First-principles data

GeIrO<sub>4</sub> in Cmmm
functional: r2SCAN meta-GGA
volume: 10 Å^3/atom

Ba5Ag6 in Cmmm, neutral Ba vacancy, Ba-rich
functional: r2SCAN meta-GGA
E<sub>form</sub>: 1.6 eV

Hf<sub>2</sub>CoIn in C2/m, (001) slab
functional: RPBE
hydrogen adsorption energy calculated with the RPBE functional: -0.98 eV
ΔE<sub>ads</sub>(OH) at the RPBE level: -2.10 eV
RPBE adsorption energy of H relative to that of OH: 1.12 eV

Zr<sub>2</sub>TiGaC<sub>2</sub> in P6<sub>3</sub>/mmc, neutral gallium vacancy (VGa), Ga-rich conditions
functional: r2SCAN meta-GGA
E<sub>form</sub>: 2.5 eV

Mg2O(OH)2 in P-3m1
functional: r2SCAN+U, scaled to measurement
photoluminescence (PL) emission energy of divalent manganese from r2SCAN with a Hubbard U correction: 1.61 eV

Ga3AlP4 in I-42m, Si on P's site
functional: the study of a defect (r2SCAN, against HSE06's band edges)
defect formation energy at mid-gap under the most favorable growth conditions: 0.77 eV

LaIrGeO in P4/nmm
functional: r2SCAN meta-GGA
B<sub>0</sub>: 101 GPa

TaIr<sub>2</sub>Zn in I4/mmm, (110) slab
functional: r2SCAN meta-GGA
E<sub>surf</sub>: 2.8 J/m²